First-principles data

At the rev-vdW-DF2 level, the bond-breaking step that turns adsorbed AlFI3 into adsorbed AlI3 plus fluorine adatom on Al/Rh-terminated RhAl(110) (remark: this method missed its lab check; an adsorbate has partly split; only an estimate, as no saddle converged; further bonds break past the saddle) shows an energy barrier for the surface reaction from the adsorbed initial state of 1.29 eV.

According to r2SCAN, O vacancy near the amorphous SiO2/amorphous InGaZnO4 interface (model 2) (5.3 Å into the amorphous SiO2 from interface 2, total charge +1, reaction: among the atoms of Si-H-Si, a step that breaks O-Si and Si-H and forms Si-Si and O-H) (remark: one path at one site in one model; a more direct path may be much lower; an end point may not be fully relaxed; may include a change elsewhere in the stack; more than one step, with one saddle converged; the path dips below its start; the products have a lower arrangement; only H's modes are counted; not checked against measurements) has a vibrational zero-point term in the forward activation barrier for ¹H of -0.084 eV, a forward-barrier shift from zero-point motion with deuterium of -0.060 eV, a ΔZPE‡_rev (H) of -0.135 eV, a zero-point energy correction to the reverse barrier for deuterium of -0.095 eV, a ZPE(final state) − ZPE(initial state), H isotope of 0.050 eV and a zero-point energy correction to the reaction energy, with deuterium of 0.036 eV.

According to scalar-relativistic r2SCAN, an isolated neutral Zn–Nb atom pair (putative electronic ground state) has an energy gap between the two lowest electronic configurations found at 1.4 Å of 0.06 eV, an energy gap between the two lowest electronic configurations found at 1.5 Å of 0.26 eV, an energy gap between the two lowest electronic configurations found at 1.6 Å of 0.39 eV, an energy gap between the two lowest electronic configurations found at 1.8 Å of 0.53 eV, an energy gap between the two lowest electronic configurations found at 2 Å of 0.39 eV and an energy gap between the two lowest electronic configurations found at 2.2 Å of 0.15 eV.

At the RPBE-D3//r2SCAN+rVV10 level, TiCl4 adsorbed on hydroxylated α-Al2O3(1-102), with 4.1 terminal OH and 4.1 bridging OH per nm² (coverage 0.82 per nm², intact) (remark: not checked against measurements; a bond of the surface opens) shows an adsorption energy E_ads (negative = exothermic) of -2.11 eV.